Simulation summary

crystal; space group; system; functional; remark; result
tungsten silicide WSi₂; I4/mmm; Fe_{W}, element-rich limits at μi = μi(pure element) or where a vacancy formation energy reaches zero, other compounds neglected; DFT (r2SCAN); "not checked against measurements; may not be converged with the cell's size"; "Fe impurity formation energy in the W-rich limit, referenced to bulk Fe 1.29 eV; Fe impurity formation energy in the Si-rich limit, referenced to bulk Fe 0.35 eV"
vanadium aluminum carbide V₂AlC; P6₃/mmc; Reᵢ; PBEsol on r²SCAN geometries; not checked against measurements; Re defect formation energy (reference: elemental bulk Re) 4.23 eV
intermetallic ScAl; Pm3̄m; La_{Sc}; optB86b-vdW on r²SCAN geometries; "not checked against measurements; may not be converged with the cell's size"; defect formation energy of dissolved La, chemical potentials fixed by bulk La and bulk Sc 0.86 eV
molybdenum silicide Mo₃Si; Pm3̄n; bound B–vacancy pair, with the vacancy on the Si site,, B coordination: 12 Mo, incl. E_f(V_Si) vs. elemental Si, B source: B₂H₆, H₂ released; DFT (r2SCAN); not checked against measurements; "solution energy without ZPE correction 2.03 eV; ZPE-corrected solution energy 1.63 eV"
cobalt silicide CoSi₂; Fm3̄m; Ga_{Co}, element-rich limits at μi = μi(pure element) or where a vacancy formation energy reaches zero, other compounds neglected; RPBE on r²SCAN geometries; not checked against measurements; "Ga impurity formation energy in the Co-rich limit, referenced to bulk Ga 2.24 eV; Ga impurity formation energy in the Si-rich limit, referenced to bulk Ga 1.00 eV"
an extra W atom in amorphous Si3N4; -; charge +3, Fermi level at mid-gap, mean over cells' lowest sites; DFT (r2SCAN); "not checked against measurements; a learned potential made the glass; the guest binds to a flaw of the glass in some cells; the glass settled further in some cells"; "E_sol vs. bulk W 5.24 eV; solution energy relative to a free tungsten atom -2.69 eV"
zirconium carbide ZrC; Fm3̄m; bound B–vacancy pair, with the vacancy on the Zr site,, B (4 C neighbours), off-lattice host C, energy incl. vacancy formation, μ_B = α-rhombohedral B, μ_Zr = pure Zr; PBEsol on rescaled r²SCAN geometries; not checked against measurements; solution energy without ZPE correction 6.08 eV
interstitial Ru in amorphous SiBCN containing 8% H; -; charge state +1, EF at midgap, averaged over the lowest-energy site of each cell; PBEsol on r²SCAN geometries; "not checked against measurements; the glass is a bond-switching model; the guest binds to a flaw of the glass in some cells; the glass settled further in some cells; charge or spin leaves the guest in some cells"; E_sol vs. bulk Ru 2.02 eV
an extra Rh atom in amorphous La2Si2O7; -; charge 0, mean over cells' lowest sites; DFT (r2SCAN); "not checked against measurements; a learned potential made the glass"; "E_sol vs. bulk Rh 2.34 eV; solution energy relative to a free rhodium atom -3.07 eV"
hafnium carbide HfC; Fm3̄m; Fᵢ, energetically most favorable site, F from gaseous F₂ dislodges C and takes its place, 6 Hf and 1 C around F, host C moved off regular sites; r²SCAN+rVV10 on rescaled r²SCAN geometries; not checked against measurements; "solution energy without ZPE correction 0.12 eV; E_sol incl. r2SCAN ZPE 0.14 eV"
an extra Ni atom in amorphous Al3O3N; -; charge -1, Fermi level at mid-gap, mean over cells' lowest sites; HSE06 on r²SCAN geometries; "not checked against measurements; a learned potential made the glass"; solution energy relative to a free nickel atom 0.27 eV
zirconium silicide ZrSi₂; Cmcm; Sn_{Si}, lowest-energy inequivalent site, rich limits bounded by the elemental phases or spontaneous vacancy formation, competing compounds not considered; PBEsol on r²SCAN geometries; not checked against measurements; "Sn impurity formation energy in the Zr-rich limit, referenced to bulk Sn -0.42 eV; Sn impurity formation energy in the Si-rich limit, referenced to bulk Sn 0.72 eV"
intermetallic Ru₂Al₃; I4/mmm; Rh_{Ru}, element-rich limits at μi = μi(pure element) or where a vacancy formation energy reaches zero, other compounds neglected; RPBE on r²SCAN geometries; not checked against measurements; "Rh impurity formation energy in the Ru-rich limit, referenced to bulk Rh -0.76 eV; Rh impurity formation energy in the Al-rich limit, referenced to bulk Rh -2.45 eV"
nickel silicide Ni₃Si; Pm3̄m; Pd_{Ni}; DFT (r2SCAN); not checked against measurements; defect formation energy of dissolved Pd, chemical potentials fixed by bulk Pd and bulk Ni 0.49 eV
tantalum nitride TaN; P6̄2m; Fe_{Ta}, lowest-energy inequivalent site, rich limits bounded by the elemental phases or spontaneous vacancy formation, competing compounds not considered; DFT (r2SCAN); "not checked against measurements; may not be converged with the cell's size"; "Fe impurity formation energy in the Ta-rich limit, referenced to bulk Fe 2.39 eV; Fe impurity formation energy in the N-rich limit, referenced to bulk Fe -0.31 eV"
titanium silicide TiSi₂; Cmcm; bound S–vacancy pair, with the vacancy on the Si site,, most stable of the nonequivalent Si vacancy sites, S with 8 Si and 4 Ti neighbors, including vacancy formation, S uptake from H₂S with H₂ evolution, Si chemical potential set by pure Si; r²SCAN+rVV10 on rescaled r²SCAN geometries; not checked against measurements; "solution energy without ZPE correction 0.95 eV; E_sol incl. r2SCAN ZPE 0.85 eV"
titanium aluminum nitride TiAlN₂; I4₁/amd; Re_{Al}, alloy with an ordered atomic arrangement; PBEsol on r²SCAN geometries; not checked against measurements; defect formation energy of dissolved Re, chemical potentials fixed by bulk Re and bulk Al 2.43 eV
niobium carbide NbC; Fm3̄m; Ni_{C}, element-rich limits at μi = μi(pure element) or where a vacancy formation energy reaches zero, other compounds neglected; optB86b-vdW on r²SCAN geometries; not checked against measurements; "Ni impurity formation energy in the Nb-rich limit, referenced to bulk Ni 1.67 eV; Ni impurity formation energy in the C-rich limit, referenced to bulk Ni 1.79 eV"
tantalum nitride Ta₂N; P3̄1m; Bᵢ, preferred site, B from B₂H₆ with H₂ evolution; RPBE on rescaled r²SCAN geometries; "not checked against measurements; the lowest interstitial has a host atom off its site, which may take a high barrier to reach; in the undisturbed crystal it would dissolve less, bind to vacancies more strongly and perhaps move faster"; "solution energy without ZPE correction 0.31 eV; E_sol incl. r2SCAN ZPE 0.02 eV"
cobalt silicide CoSi; P2₁3; Nᵢ, N absorbed from N₂ gas into its preferred site, coordinated to 2 Si and 3 Co; DFT (r2SCAN); not checked against measurements; "solution energy without ZPE correction 2.91 eV; ZPE-corrected solution energy 2.96 eV"
additional Tl atom in porous low-k organosilicate (SiCOH) containing two CH3 groups for every three Si; -; charge state +1, EF at midgap, averaged over the lowest-energy site of each cell; HSE06 on r²SCAN geometries; "not checked against measurements; the glass is a bond-switching model"; solution energy relative to a free thallium atom -1.70 eV
intermetallic AuAl₂; Fm3̄m; Sᵢ, most stable site, S replaces Au and kicks it off its lattice site, S bonded to 4 Al, displaced Au off-lattice, S referenced to S₂ gas; DFT (r2SCAN); "not checked against measurements; the lowest interstitial has a host atom off its site, which may take a high barrier to reach; in the undisturbed crystal it would dissolve less, bind to vacancies more strongly and perhaps move faster"; "solution energy without ZPE correction 1.07 eV; ZPE-corrected solution energy 1.08 eV"
C2 Si1 Ti3; P6₃/mmc, #194; K-for-Ti substitution, lowest-energy inequivalent site; PBEsol on r²SCAN geometries; not checked against measurements; defect formation energy of dissolved K, chemical potentials fixed by bulk K and bulk Ti 6.40 eV
Ni2Al3; P-3m1; Ru on Ni's site; RPBE on r²SCAN geometries; not checked against measurements; defect formation energy of dissolved Ru, chemical potentials fixed by bulk Ru and bulk Ni 0.45 eV
a-Zr₂Al₂O₇; -; one N2 molecule, guest in the most stable position of one cell, its centre 1.86 Å from the nearest atom of the empty glass, nearest guest–host pair N–O at 2.28 Å; rev-vdW-DF2 on r²SCAN+rVV10 geometries; "not checked against measurements; a learned potential made the glass; for the intact gas, which may also react with the glass"; dissolution energy (referenced to the free gas, negative if favorable) 2.65 eV
titanium tantalum nitride TiTaN₂; I4₁/amd; Ge_{Ta}, alloy with an ordered atomic arrangement; optB86b-vdW on r²SCAN geometries; not checked against measurements; defect formation energy of dissolved Ge, chemical potentials fixed by bulk Ge and bulk Ta 3.92 eV
Ag; Fm-3m; Na on Ag's site; RPBE on r²SCAN geometries; not checked against measurements; Na defect formation energy (reference: elemental bulk Na) -0.01 eV
titanium aluminum nitride Ti₂AlN; P6₃/mmc; Re_{Al}; PBEsol on r²SCAN geometries; not checked against measurements; defect formation energy of dissolved Re, chemical potentials fixed by bulk Re and bulk Al 1.25 eV
a-MgAl₂O₄; -; one triplet O2 molecule, lowest-energy interstitial site of one cell, centre 2.22 Å from the nearest pristine host atom, shortest nonbonded contact O···O 2.44 Å; rev-vdW-DF2 on r²SCAN+rVV10 geometries; "not checked against measurements; a learned potential made the glass; the search can miss sites where the gas takes an electron or reacts"; dissolution energy (referenced to the free gas, negative if favorable) 1.44 eV
intermetallic RhAl; Pm3̄m; Na_{Rh}, element-rich limits at μi = μi(pure element) or where a vacancy formation energy reaches zero, other compounds neglected; DFT (r2SCAN); not checked against measurements; "Na impurity formation energy in the Rh-rich limit, referenced to bulk Na 3.65 eV; Na impurity formation energy in the Al-rich limit, referenced to bulk Na 1.87 eV"
hafnium nitride HfN; Fm3̄m; In_{Hf}; PBEsol on r²SCAN geometries; not checked against measurements; defect formation energy of dissolved In, chemical potentials fixed by bulk In and bulk Hf 5.34 eV
an extra Al atom in amorphous GeS2; -; charge +1, Fermi level at mid-gap, mean over cells' lowest sites; HSE06 on r²SCAN geometries; "not checked against measurements; a learned potential made the glass; the guest binds to a flaw of the glass in some cells"; solution energy relative to a free aluminum atom -5.76 eV